Computed values

| Formula | Case | Theory | Remark | Result |
|---|---|---|---|---|
| subsurface interstitial N under the Ni/Si-terminated NiSi(111) surface | axes b < a < c, 1.3 N atoms/nm², most stable site up to 2.15 Å deep | RPBE on rescaled rev-vdW-DF2 geometries | the same calculation in rev-vdW-DF2 missed its lab check on pure metals | absorption energy (N taken from gaseous NH3 minus 3/2 H2, negative if exothermic) 2.13 eV; energy relative to N on the surface 1.64 eV |
| N incorporated interstitially just under the mixed Al–Sc termination of Al₃Sc(111) | areal nitrogen concentration 1.1 nm⁻², lowest-energy configuration with the atom 2.15–4.3 Å below the surface | RPBE on rescaled rev-vdW-DF2 geometries | the same calculation in rev-vdW-DF2 missed its lab check on pure metals | absorption energy (N taken from gaseous NH3 minus 3/2 H2, negative if exothermic) 0.38 eV; energy relative to N on the surface 0.41 eV |
| H absorbed interstitially below the stepped Ru(10-15) surface | 1.0 H atoms/nm², lowest-energy site within 2.15 Å below the surface | r2SCAN+rVV10 on rescaled rev-vdW-DF2 geometries | the same calculation in rev-vdW-DF2 missed its lab check on pure metals | absorption energy (H taken from gaseous ½ H2, negative if exothermic) 0.30 eV; energy relative to H on the surface 1.06 eV |
| interstitial Si in the Mo(111) subsurface | areal silicon concentration 1.9 nm⁻², lowest-energy configuration with the atom 2.15–4.3 Å below the surface | RPBE on rescaled rev-vdW-DF2 geometries | the same calculation in rev-vdW-DF2 missed its lab check on pure metals | absorption energy (Si taken from solid Si, negative if exothermic) 4.53 eV; energy relative to Si on the surface 6.12 eV |
| H incorporated interstitially just under the mixed Co–Si termination of CoSi₂(110) | 1.2 H atoms/nm², lowest-energy site within 2.15 Å below the surface | BEEF-vdW on rescaled rev-vdW-DF2 geometries | the same calculation in rev-vdW-DF2 missed its lab check on pure metals | absorption energy (H taken from gaseous ½ H2, negative if exothermic) 0.94 eV; energy relative to H on the surface 1.05 eV |
| subsurface interstitial N under the Si-terminated hexagonal MoSi2(10-11) surface | 1.4 N atoms/nm², most stable site up to 2.15 Å deep | BEEF-vdW on rescaled rev-vdW-DF2 geometries | the same calculation in rev-vdW-DF2 missed its lab check on pure metals | absorption energy (N taken from gaseous NH3 minus 3/2 H2, negative if exothermic) 1.59 eV; energy relative to N on the surface 1.15 eV |
| interstitial N in the Ir(100) subsurface | 1.7 N atoms/nm², lowest-energy site within 2.15 Å below the surface | BEEF-vdW on rescaled rev-vdW-DF2 geometries | the same calculation in rev-vdW-DF2 missed its lab check on pure metals; the real surface reconstructs, unlike this one | absorption energy (N taken from gaseous NH3 minus 3/2 H2, negative if exothermic) 2.99 eV; energy relative to N on the surface 2.11 eV |
| interstitial O in the Ta(110) subsurface | 1.6 O atoms/nm², lowest-energy site within 2.15 Å below the surface | r2SCAN+rVV10 on rescaled rev-vdW-DF2 geometries | the same calculation in rev-vdW-DF2 missed its lab check on pure metals | absorption energy (O taken from gaseous H2O minus H2, negative if exothermic) -1.18 eV; energy relative to O on the surface 1.80 eV |
| interstitial N in the Rh(110) subsurface | areal nitrogen concentration 1.6 nm⁻², lowest-energy configuration with the atom 2.15–4.3 Å below the surface | RPBE on rescaled rev-vdW-DF2 geometries | the same calculation in rev-vdW-DF2 missed its lab check on pure metals | absorption energy (N taken from gaseous NH3 minus 3/2 H2, negative if exothermic) 2.91 eV; energy relative to N on the surface 2.04 eV |
| subsurface carbon occupying an interstitial position in Si-terminated IrSi(011) | axes b < a < c, 1.3 C atoms/nm², most stable site up to 2.15 Å deep | rev-vdW-DF2 | this method missed its lab check on pure metals; a whole plane shifted sideways, so it may depend on the slab's size | absorption energy (C taken from gaseous CH4 minus 2 H2, negative if exothermic) 3.38 eV; energy relative to C on the surface 0.62 eV |
| Cl incorporated interstitially just under the mixed Al–Ir termination of IrAl(110) | areal chlorine concentration 2.0 nm⁻², lowest-energy configuration with the atom 2.15–4.3 Å below the surface | rev-vdW-DF2 | this method missed its lab check on pure metals; a whole plane shifted sideways, so it may depend on the slab's size | absorption energy (Cl taken from gaseous HCl minus ½ H2, negative if exothermic) 7.61 eV; energy relative to Cl on the surface 8.59 eV |
| interstitial N in the Cu(100) subsurface | areal nitrogen concentration 1.7 nm⁻², lowest-energy configuration with the atom 2.15–4.3 Å below the surface | BEEF-vdW on rescaled rev-vdW-DF2 geometries | the same calculation in rev-vdW-DF2 missed its lab check on pure metals | absorption energy (N taken from gaseous NH3 minus 3/2 H2, negative if exothermic) 2.84 eV; energy relative to N on the surface 1.19 eV |
| subsurface Cl interstitial at the Si-terminated (112) surface of tetragonal WSi₂ | areal chlorine concentration 1.2 nm⁻², lowest-energy configuration with the atom 2.15–4.3 Å below the surface | BEEF-vdW on rescaled rev-vdW-DF2 geometries | the same calculation in rev-vdW-DF2 missed its lab check on pure metals; metastable, as a structure with a displaced host atom lies lower | absorption energy (Cl taken from gaseous HCl minus ½ H2, negative if exothermic) 8.52 eV; energy relative to Cl on the surface 10.07 eV |
| subsurface nitrogen occupying an interstitial position in Si-terminated TaSi₂(10-12) | areal nitrogen concentration 1.0 nm⁻², lowest-energy configuration with the atom 2.15–4.3 Å below the surface | BEEF-vdW on rescaled rev-vdW-DF2 geometries | the same calculation in rev-vdW-DF2 missed its lab check on pure metals | absorption energy (N taken from gaseous NH3 minus 3/2 H2, negative if exothermic) 2.36 eV; energy relative to N on the surface 2.75 eV |
| subsurface B interstitial at the Si-terminated C54 TiSi₂(111) surface | axes a < b < c, 1.5 B atoms/nm², most stable site 2.15 to 4.3 Å deep | rev-vdW-DF2 | this method missed its lab check on pure metals; the clean surface is partly reconstructed | absorption energy (B taken from gaseous BH3 minus 3/2 H2, negative if exothermic) -0.22 eV; energy relative to B on the surface 0.51 eV |
| subsurface interstitial P under the Al-terminated γ-TiAl(110) surface | indices of the four-atom cell, 1.5 P atoms/nm², most stable site up to 2.15 Å deep | RPBE on rescaled rev-vdW-DF2 geometries | the same calculation in rev-vdW-DF2 missed its lab check on pure metals | absorption energy (P taken from gaseous PH3 minus 3/2 H2, negative if exothermic) 0.53 eV; energy relative to P on the surface 1.66 eV |
| C incorporated interstitially just under the mixed Al–Rh termination of RhAl(110) | areal carbon concentration 1.3 nm⁻², lowest-energy configuration with the atom 2.15–4.3 Å below the surface | BEEF-vdW on rescaled rev-vdW-DF2 geometries | the same calculation in rev-vdW-DF2 missed its lab check on pure metals | absorption energy (C taken from gaseous CH4 minus 2 H2, negative if exothermic) 4.90 eV; energy relative to C on the surface 1.70 eV |